Simulation summary

Formula; Case; Functional; Remark; Final-state (screening) part of the Si 2p shift (relative to the same atom without the defect) [eV]
SiO2 on the polar faces of 4H-SiC (model 3); "Si atom (bonded to 3 O at 1.66 to 1.76 Å and 2 C at 2.02 to 2.12 Å; bonded to the added C; 1.2 Å into the amorphous SiO2 from the interface at the C face (000-1) of 4H-SiC) at interstitial C (charge 0; 0.4 Å into the amorphous SiO2 from the interface at the C face (000-1) of 4H-SiC) in a stack"; PBEsol ΔSCF on HSE06 geometries; "atoms' shifts narrowly missed their lab check; one small model of the interface; a lower structure may be missing; the frozen core made Si's shifts 12% too large in test molecules"; -0.30
SiO₂ film on Si₃N₄; "Si atom (bonded to 3 N at 1.79 to 2.07 Å; 3.5 Å from the defect's centre; 6.2 Å into the amorphous Si3N4 from the interface) at an N vacancy (charge -3; 4.6 Å into the amorphous Si3N4 from the interface) in a stack"; PBEsol ΔSCF on HSE06 geometries; "atoms' shifts narrowly missed their lab check; one small model of the interface; atoms move off their sites; the frozen core made Si's shifts 12% too large in test molecules"; -0.22